Computed values

At the BEEF-vdW level, W2TiMoS8 (#156) (+1.6% biaxial strain parallel to (0001), zero out-of-plane strain) shows a strain energy of 6.964 meV/atom and a direction-averaged in-plane stress σip (positive for tension) of 3.599 GPa.
According to SevenNet-0 (machine-learned potential), Ca2Ni6SnC (#166) ((0001)-plane biaxial strain: +1.2%) has a strain energy of 1.384 meV/atom and a direction-averaged in-plane stress σip (positive for tension) of 1.169 GPa.
At the PET-OMat-S (machine-learned potential) level, Ga7N2P5 (#119) (under uniaxial strain of +2.25% in the [001] direction) shows a strain energy of 2.930 meV/atom and a longitudinal stress in uniaxial tension (+) or compression (−) of 2.313 GPa.
At the PET-MAD-S 1.6 (machine-learned potential) level, Ca2MoSeO8 (#82) ([110]–[001] shear strain: +1.8%) shows a strain energy of 0.509 meV/atom and a shear stress σs of 0.708 GPa.
According to PET-OMAD-S (machine-learned potential), Ge6S3Se2Te (#8) ((001)-plane biaxial strain: +1.2%) has a strain energy of 1.746 meV/atom and a direction-averaged in-plane stress σip (positive for tension) of 1.077 GPa.
At the PET-OMat-S (machine-learned potential) level, Cu2Ni3Sn2 (Cm) (+3% shear strain between [100] and [010]) shows a strain energy of 1.015 meV/atom and a shear stress σs of 0.678 GPa.
According to GGA-PBEsol, BeCdZnSe3 (Imm2) (-3.6% uniaxial strain along [010], other dimensions held) has a strain energy of 10.26 meV/atom and a longitudinal stress in uniaxial tension (+) or compression (−) of -4.090 GPa.
At the SevenNet-0 (machine-learned potential) level, W6CoPtNi4 (#38) (-4.5% biaxial strain parallel to (100), zero out-of-plane strain) shows a strain energy of 120.9 meV/atom and a direction-averaged in-plane stress σip (positive for tension) of -34.34 GPa.
At the EAM (force field) level, FePt2Ni (#123) (+1.5% biaxial strain parallel to (001), zero out-of-plane strain) shows a strain energy of 8.007 meV/atom and a direction-averaged in-plane stress σip (positive for tension) of 6.551 GPa.
At the r²SCAN level, Bi3As5Te6 (#6) (+2% biaxial strain parallel to (001), zero out-of-plane strain) shows a strain energy of 6.454 meV/atom and a direction-averaged in-plane stress σip (positive for tension) of 1.641 GPa.
According to rVV10, C6H4Br2O2S (#7) ((001)-plane biaxial strain: -1%) has a strain energy of 0.209 meV/atom and a direction-averaged in-plane stress σip (positive for tension) of -0.254 GPa.
According to GGA-PBEsol, Ag4CuCl5 (R3m) (+2.4% biaxial strain in the (0001) plane, other dimensions held) has a strain energy of 4.978 meV/atom and a direction-averaged in-plane stress σip (positive for tension) of 1.503 GPa.